crystal	system	method	remark	result
α-alumina	Os at the Al position, charge -2, spin 1/2, about C1 symmetry, nucleus: Os with 6 O at 2.08 to 2.39 Å, part of the defect and with the most spin	PBEsol on HSE06 geometries	transition-metal guests' couplings missed their lab check; this charge is never the stable one; the orbital term is left out, and may be large; the isotropic part lacks core polarization	b(¹⁸⁹Os) (with A∥ = a + 2b) 51.7 MHz
amorphous In-Ga-Zn-O (In:Ga:Zn = 2:1:1)	O atom (neighbours Ga at 1.95 Å (which has 5 O), Zn at 2.01 Å (4 O), In at 2.14 Å (6 O), Zn at 2.17 Å (6 O)), pristine, quenched model 8, 1 eV broadening, energies calibrated against the measured ZnO peak	r2SCAN with half a core hole	such values missed their lab check; a learned potential made the glass	O K-edge XANES onset energy at σ = 0.25 Mb 532.04 eV; O K-edge XAS centroid (528–548 eV) 538.41 eV; E_peak (O K-edge XAS, peak 1 of 3) 535.4 eV; energy of the 2nd of 3 peaks in the O K-edge XANES 538.7 eV; energy position of peak 3 of 3 in the O K-edge absorption spectrum 544.9 eV
ferroelectric Pca2_1 Hf0.5Zr0.5O2(001) film sandwiched between Mo(110) electrodes under short-circuit conditions	8 cation planes thick, ordered alloy, bcc Mo strained to fit the film, abrupt single-domain model, polarization counted from cubic fluorite, with Zr in place of all the outermost cations at its top interface, polarized toward the top interface, at the interface that the polarization points toward	r2SCAN+rVV10	not checked against measurements	density of atomic contacts across the interface between film-side O and electrode-side Mo 8.8 per nm²; minimum d(O–Mo) across the interface (film O, electrode Mo) 2.10 Å; average contact length d_avg from oxygen in the film to molybdenum in the electrode 2.14 Å; density of atomic contacts across the interface between film-side Zr and electrode-side Mo 30.3 per nm²; minimum d(Zr–Mo) across the interface (film Zr, electrode Mo) 2.81 Å; average contact length d_avg from zirconium in the film to molybdenum in the electrode 3.30 Å
gaseous ZrCl4(thf)	name: tetrachloro(tetrahydrofuran)zirconium	G0W0@ωB97X-D3(BJ)//ωB97X-D3(BJ)	not checked against measurements	vertical ionization energy from occupied level 7 (counted from the HOMO, degenerate levels as one) 12.4 eV; vertical ionization energy from occupied level 8 (counted from the HOMO, degenerate levels as one) 12.9 eV; vertical ionization energy from occupied level 9 (counted from the HOMO, degenerate levels as one) 13.1 eV; vertical ionization energy from occupied level 10 (counted from the HOMO, degenerate levels as one) 13.2 eV; vertical ionization energy from occupied level 11 (counted from the HOMO, degenerate levels as one) 13.4 eV; vertical ionization energy from occupied level 12 (counted from the HOMO, degenerate levels as one) 13.8 eV
surface step Al(C2H5)2* + CuCl* → Al(C2H5)2Cl* + Cu* on the Al/Cu-terminated (101) surface of θ-CuAl2	-	r2SCAN+rVV10//rev-vdW-DF2	this method puts whole depositions too far uphill	reaction energy with each species adsorbed separately -0.33 eV
free-standing α-PbO2-type (Pbcn) GeO2(110) slab with 4 cation layers	reference cell for hkl: 4.3 × 5.3 × 4.8 Å, adsorbate loading per face: 2 H2O per 33 Å²	r2SCAN on r2SCAN+rVV10 geometries	the same calculation in r2SCAN+rVV10 missed its lab check	surface formation energy (mean of both faces, relative to the crystal and free H2O at 0 K) -0.43 J/m^2; ΔE_ads per H2O vs. the bare slab (exothermic if negative) -1.905 eV
reaction Ru(hfac)2(CO)2* → Ru(hfac)2(CO)* + CO* on Ru(0001) precovered with 15.7 Zn per nm²	1.59 nm² cell, hfac: hexafluoroacetylacetonate	harmonic transition-state theory on optB88-vdW//rev-vdW-DF2	the same calculation in rev-vdW-DF2 missed its lab check on clean surfaces' barriers; may be too fast, as any rise to the separated fragments isn't counted	log10(kf/s⁻¹) at 200 °C -3.8; log10(kf/s⁻¹) at 300 °C -0.9; log10(kf/s⁻¹) at 400 °C 1.2; log10 of the reaction probability per incident gas molecule at 300 °C -14.0
clean (110) surface of GaP	etch step CHF3(g) → CHF2 (on 1 P) + F (on 1 Ga) (CHF3 breaking its C-F bond), 1.25 nm² slab cell	r2SCAN+rVV10	not checked against measurements	binding energy of the reactant on the surface before reaction (negative if bound) -0.33 eV; reaction energy ΔEr from the isolated reactants to the product -1.00 eV
the reaction SiH2I2* → SiH2I* + I* on Si-terminated TaSi2(10-12) precovered with 7.9 CH3O per nm²	1.53 nm² cell	harmonic transition-state theory on optB88-vdW//rev-vdW-DF2	the same calculation in rev-vdW-DF2 missed its lab check on clean surfaces' barriers; the surface itself rearranges; the layer rearranges into a lower form than its reference; an adsorbed state may be short-lived; it may split as it lands; the layer has a lower arrangement that the search missed; counts from the reactant's rearranged layer; the top may be too high, as its layer is in a higher form than the reactant's; the search may have missed a lower arrangement of the layer; may include a further rebuilding of the surface; the barrier may be far too high, as the top wasn't joined to the reactant; no saddle, as the path falls straight to the products; further bonds break past the saddle	log10(kf/s⁻¹) at 200 °C -2.8; log10(kf/s⁻¹) at 300 °C -0.3; log10(kf/s⁻¹) at 400 °C 1.4
the aqueous cleavage of the Ge-Ge bond of Ge(GeH3)(OH)2-GeH3 (a cluster model of germanium) by HF2⁻	6 further explicit waters, etchant at 1 mol/L, associative path	B3LYP-D4/C-PCM	this method missed its lab check; ωB97M-V's barriers for Ge and SiGe are far above those from measured etch rates	increase in Gibbs energy at 25 °C across the pair of points setting the barrier in ωB97M-V 127.5 kJ/mol
Si-rich a-SiN:H with 13 at.% H (Si52N56H16 model)	reaction Si-H + HCl → Si-Cl + H2 of one molecule with one Si-H bond, at one 1.5 Å bond picked for a low transition state and for a low product, with the attacked Si bonded to 1 H, 2 N and 1 Si, and the leaving H to 1 Si	r2SCAN on r2SCAN+rVV10 geometries	the same calculation in r2SCAN+rVV10 missed its lab check on reaction energies; the glass is a bond-switching model	ΔE_rxn (vs. free molecule + empty glass, by-product removed to the gas phase, negative = favourable) -1.09 eV
bare (110) surface of NiAl	ordered monolayer of the carboxylic acid C13H26O2 (R-COOH → RCOO* + ½ H2, R = dodecyl)	r2SCAN+rVV10 on rev-vdW-DF2 geometries	this kind of calculation missed its lab check	surface density that minimises the energy per molecule, of the two values 3.46 and 4.33 4.33 molecules/nm²
amorphous Ga-Zn-O with Ga:Zn = 5:1	Ga atom (neighbours O at 1.92, 1.94, 2.01 and 2.11 Å; H at 1.71 Å; nearest metal Ga at 2.85 Å; 1.71 Å from the defect) at interstitial H (charge -1; as H on metal; nearest metals Ga at 1.7 Å, Zn at 1.7 Å, Ga at 3.0 Å, Ga at 3.1 Å and Ga at 3.2 Å)	LAK ΔSCF on r2SCAN geometries	not checked against measurements; a learned potential made the glass; usually not the lowest form at this charge; includes a lasting rearrangement of the glass; without the cell's charged background, about 0.2 eV higher per unit of positive charge	Ga 2p binding energy relative to the average for gallium in the defect-free film 0.28 eV
gas-phase dissociative electron attachment e⁻ + InPhCl2 → InPhCl⁻ + Cl	-	CCSD(T)//ωB97X-D3(BJ)	not checked against measurements	thermodynamic threshold energy at 0 K 1.46 eV
amorphous In-Ga-Zn-O (In:Ga:Zn = 3:2:1)	O atom (bonded to 3 In and 1 Ga; to 2 In and 1 Ga without the defect; 3.97 Å from the defect) at an O vacancy (charge +2; the missing O was bonded to 1 In and 2 Ga; nearest metals In at 1.9 Å, Ga at 2.2 Å, Ga at 2.7 Å, Ga at 3.4 Å and Ga at 3.5 Å)	r²SCAN	such values missed their lab check; a learned potential made the glass; includes a lasting rearrangement of the glass	¹⁷O quadrupolar coupling constant C_Q 1.82 MHz; quadrupole asymmetry parameter η 0.48
perovskite cell of 8 CaTiO3 units with 1 of its titanium atoms replaced by carbon	no residual stress, S.G. P1, a ≤ b ≤ c in the pseudocubic frame	LDA	the same calculation in r2SCAN+rVV10 missed its lab check; the cell is polar, so this may be a frozen ferroelectric's response	soft-mode frequency (E ∥ a) 212 cm-1; frequency of the b-polarised soft phonon 125 cm-1; soft-mode frequency along the c axis 85 cm-1; proportion of the ionic dielectric response along a arising from the soft phonon 0.19; fraction of the b-axis ionic permittivity due to the soft mode 0.12; proportion of the ionic dielectric response along c arising from the soft phonon 0.33